Calculated properties

1. tetragonal Ti2Pd2Au2InAl (space group P-4m2): r²SCAN+SOC average DOS within approximately ±0.4 eV of the Fermi level 0.547 states/eV per atom
2. MgTa2O6 (space group P42/mnm), Sc substituting for Ta, 1 in 8: r²SCAN+D3(BJ)-ATM energy of substitution 3.99 eV
3. Au5Cu (space group Amm2), (010) surface, 7.1 Å film: DFT-HSE06 (remark: doubtful) WF 4.87 eV
4. trigonal MgCd3Hg2Te6 (space group P3m1), neutral Vac_Te (next to 4 Hg), supercell size: 36 atoms: DFT-HSE06 calculated maximum gap around the Fermi energy 0.779 eV, calculated HOMO-LUMO energy gap ΔEHL 0.779 eV
5. cubic BaPdGe (space group P2_13): rev-vdW-DF2 average DOS within approximately ±0.4 eV of the Fermi level 0.350 states/eV per atom
6. Mg3VRh4 (space group P4/mmm), (110) surface, 10.8 Å film: DFT-r2SCAN WF 4.32 eV
7. rhombohedral Mo2CoNiSi2(11-20) (space group R3m), 5.8 Å thick: DFT (LDA) (remark: doubtful: it includes the strain energy of another functional's geometry) γ_surf 2.33 J/m^2
8. wurtzite MgS (space group P63mc), (11-20) surface, 6.0 Å film: DFT-HSE06 IP 6.86 eV
9. monoclinic Y3RhNi (space group P2_1/m): DFT-HSE06 (remark: doubtful: it includes the strain energy of another functional's geometry) ΔHf -0.60 eV/atom
10. TiMo2TaSi4 (space group Pmm2), neutral Si vacancy (next to 2 Mo, 6 Si, 2 Ta and 2 Ti), 32-atom cell: BLYP average DOS within approximately ±0.4 eV of the Fermi level 0.560 states/eV per atom
11. orthorhombic Pb3SnS4 (space group Amm2): revTPSS calculated maximum gap around the Fermi energy 0.859 eV, calculated HOMO-LUMO energy gap ΔEHL 0.859 eV
12. rhombohedral La8As3Se5 (space group R-3m), I_Se (site 1 of 3), 1 out of 10: DFT (LDA) (remark: doubtful: it includes the strain energy of another functional's geometry) energy of substitution 1.47 eV
13. cubic Ca2Rh6B (space group Fm-3m), neutral Rh_Ca, 36-atom supercell, referenced to the pure elements: DFT-HSE06 (remark: doubtful: it includes the strain energy of another functional's geometry) formation energy E_f 1.68 eV
14. AgBS2, thin (100)-oriented layer, approximately 13 Å thick, indexed in the ordered unit cell, with Se on the outermost S sites: DFT-r2SCAN IP 5.75 eV
15. orthorhombic Sc2MnRh3(010) (space group Cmmm), 6.6 Å thick: DFT-HSE06 average DOS within approximately ±0.2 eV of the Fermi level 0.372 states/eV per atom, spin polarization P close to the Fermi level -1.77 %, max. atomic spin moment ms 4.145 Bohr magnetons
16. SrS3 (space group Aea2), (010) surface, 12.1 Å film: DFT-HSE06 electron affinity 3.23 eV
17. orthorhombic La2WN4(001) (space group Fddd), 9.8 Å thick: BEEF-vdW electron affinity 3.81 eV
18. tetragonal Sc2ZrZn (space group P4/mmm), neutral Sc_Zr, supercell size: 32 atoms: DFT-r2SCAN average DOS within approximately ±0.4 eV of the Fermi level 0.989 states/eV per atom
19. orthorhombic iodine oxide trifluoride (space group P2_12_12_1), Sn_I, x_Sn = 25%: r²SCANh calculated maximum gap around the Fermi energy 2.371 eV, calculated HOMO-LUMO energy gap ΔEHL 1.788 eV, net spin magnetisation per cell 1 Bohr magnetons, max. atomic spin moment ms 0.215 Bohr magnetons
20. rhombohedral VMn3Te8 (space group R-3m), 2D sheet, 1L nanosheet: rVV10 energy of cleavage 0.46 J/m^2
21. orthorhombic CsRbPb2Bi2(010) (space group Imm2), 7.0 Å thick: DFT-HSE06 γ_surf 0.13 J/m^2
22. tetragonal LaSc2Al2(100) (space group P4/mbm), 12.8 Å thick: DFT-HSE06 calculated Eg 0.00 eV
23. tetragonal Sc5Ru4Ga (space group P4/mmm), neutral Vac_Sc (site 3 of 3), 40-atom supercell, referenced to the pure elements: PET-OMAD-S (machine-learned potential) formation energy E_f 3.53 eV
24. tetragonal YRh2Zn4 (space group P4_2/mnm): DFT-PBEsol minimum optical phonon frequency ω_min at the Γ point (imaginary modes negative) 42.44 1/cm